{"formula": "LaAlSi2", "sg": "#164", "case": "(11-20) surface, 4.2-Å-thick slab", "xc": "rev-vdW-DF2", "density of electronic states g(E) within roughly 0.2 eV on either side of the Fermi level [states/eV per atom]": 0.592}
{"formula": "Y3Co", "sg": "#62", "case": "(100) surface, 3.4-Å-thick slab", "xc": "PBEsol", "density of electronic states g(E) within roughly 0.2 eV on either side of the Fermi level [states/eV per atom]": 1.214}
{"formula": "Ni8Al", "sg": "#139", "case": "(001) surface, 7.0-Å-thick slab", "xc": "LDA", "density of electronic states g(E) within roughly 0.2 eV on either side of the Fermi level [states/eV per atom]": 1.705, "degree of spin polarisation around EF [%]": -59.21, "largest local spin magnetic moment μ_spin [μ_B]": 0.475}
{"formula": "TaWS3Se", "sg": "#6", "case": "sheet, 1 ML", "xc": "rev-vdW-DF2", "density of electronic states g(E) within roughly 0.2 eV on either side of the Fermi level [states/eV per atom]": 0.390}
{"formula": "V7W6", "sg": "#166", "case": "(10-11) surface, 4.2-Å-thick slab", "xc": "HSE06", "density of electronic states g(E) within roughly 0.2 eV on either side of the Fermi level [states/eV per atom]": 0.844}
{"formula": "InAuAs2", "sg": "C2/m", "case": "(010) surface, 5.5 Å film", "xc": "r²SCAN+SOC", "remark": "doubtful", "density of electronic states g(E) within roughly 0.2 eV on either side of the Fermi level [states/eV per atom]": 0.301}
{"formula": "ScZrIn", "sg": "#194", "xc": "vdW-DF2", "remark": "doubtful: the cells may differ in a second way, such as a distortion that only some of them made, so their differences needn't come from the stated change", "density of electronic states g(E) within roughly 0.2 eV on either side of the Fermi level [states/eV per atom]": 1.451}
{"formula": "La2Pt3PdSn2", "sg": "#156", "case": "(11-20) surface, 4.6-Å-thick slab", "xc": "PBEsol", "density of electronic states g(E) within roughly 0.2 eV on either side of the Fermi level [states/eV per atom]": 0.586}